DFT results

Crystal; Symmetry; Method; Result
bismuth zinc iridium oxide (BiZn2IrO8); Cmmm; r²SCAN; "per-atom electron population of the occupied Bi(6s) states 1.1; bismuth 6s band centre (filled states only, Fermi level at zero) -9.12 eV; per-atom electron population of the occupied Bi(6p) states 1.1; bismuth 6p band centre (filled states only, Fermi level at zero) -4.44 eV; per-atom electron population of the occupied Zn(3d) states 9.9; zinc 3d band centre (filled states only, Fermi level at zero) -4.78 eV"
potassium sodium indium phosphide (K2NaInP2); Ibam; r²SCAN+rVV10; "average QTAIM charge of K 0.76 e; average QTAIM charge of Na 0.79 e; average QTAIM charge of In 0.76 e; average QTAIM charge of P -1.54 e"
intermetallic TaNbPtAu; P4mm; r²SCAN; "real relative permittivity (n² − k²) at 633 nm 9.1; imaginary part of the relative permittivity at 633 nm 24"
intermetallic Mg3Pd2Au2; C2/m; r²SCAN; N(E_F) with SOC 0.31 per eV per atom
intermetallic Ca2Ir4ZnGa3; P-4m2; r²SCAN; "L* (CIELAB colour) 80; redness (a*) 0.00; yellowness (b*) 1; colour coordinate C* (CIELAB) 1"
BaAg4Zn4; I4/m; r²SCAN; "first-neighbor distance r(Ag–Zn) 2.56 Å; first-neighbor distance r(Ba–Zn) 3.61 Å"
yttrium tin sulfide (Y2SnS4); C2/m; r²SCAN+rVV10; "K/G 2.03; v_l 4.77 km/s; S-wave velocity V_S 2.60 km/s; average sound velocity 2.90 km/s; θ_D 291 K; minimal lattice thermal conductivity (k_min) 0.63 W/(m K)"
indium sulfide (In2S5); C2/c; r²SCAN+rVV10; "E above hull 81 meV per atom; cohesive energy 3.42 eV per atom; volumetric mass density 3.87 g/cm3"